Calculated properties

According to r²SCAN, AlCaGe in No. 187 has a lowest plasma energy ħω_p over all polarisations of 3.70 eV, a flat-surface solar absorptance of 55 %, a −ε_1/ε_2 at 300 nm of 0.35, a power reflection coefficient at 300 nm of 55 %, a daylight transmittance at a film thickness of 10 nm of 42 % and a reflectance contrast between polarisations at 300 nm of 27 points.
According to r²SCAN, averaged at 300 K, CaZnAsI in P-3m1 has a direction-averaged hole mass of 0.73 m_0.
At the r²SCAN level, BaHf(PO4)2 in C2/m shows a B_0 of 63 GPa.
According to r²SCAN, MoFeP in Pnma (remark: the magnetic order is undecided) has a net magnetic moment μ of 0.00 Bohr magnetons per atom.
According to vdW-DF3-opt2, NbSeTe in No. 156 has a net magnetic moment μ of 0.00 Bohr magnetons per atom.
At the an independent-particle absorption spectrum (r²SCAN+rVV10, shifted to HSE06's gap) level, CuGa2ISe3 in No. 8 shows a double refraction for 589 nm light of 0.158, a real refractive index (589 nm) of 2.97 and a theoretical optical absorption edge minus bandgap of 0.34 eV.
At the r²SCAN+rVV10 level, InPS4 in Pc shows a static dielectric constant κ of 9.0.
According to r²SCAN+rVV10, Cs2PdSn6 in No. 189 has a net magnetic moment μ of 0.00 Bohr magnetons per atom.
At the r²SCAN level, sodium lithium sulfate in No. 1 shows an electronic part of the relative permittivity (ε_el) of 2.21, a min. optical phonon freq. of 68 1/cm, a highest Γ-point phonon frequency including LO–TO splitting of 1225 1/cm and an inverse effective dielectric constant (1/ε_∞ − 1/ε_0) of 0.308.
According to r²SCAN+rVV10, Cs2Te2 in Pbam has a net magnetic moment μ of 0.00 Bohr magnetons per atom.
At the r²SCAN level, GaZr3 in No. 194 shows a density of 6.90 g/cm3, an E_compound − E_competing phases of 70 meV per atom, a cohesive energy of 5.31 eV atom⁻¹ and an electronic DOS g(E_F) of 0.66 per eV per atom.
At the phonons alone in r²SCAN, at 300 K level, D022 Pd3Ta in No. 139 shows a r2SCAN electron mean free path at 300 K of 16.1 nm.